Simulation summary

Compound & System & Method & Remark & E$_B$(W 4f7/2) + Φ(adsorbate-free surface) − E$_B$(W 4f7/2 of W bonded to 6 F in gas-phase WF$_6$) [eV] \\
\hline
bare (0001)-oriented ruthenium surface & W atom (in Cl4W; bonded to 4 Cl, and to 3 Ru of the surface) of the adsorbed product of the step WCl5 → WCl4* + Cl*, adsorbed at an areal density of 0.99/nm² & RPBE ΔSCF on r²SCAN+rVV10 geometries & not checked against measurements; the product may have lower forms; less sure for a transition metal in a compound & -8.16 \\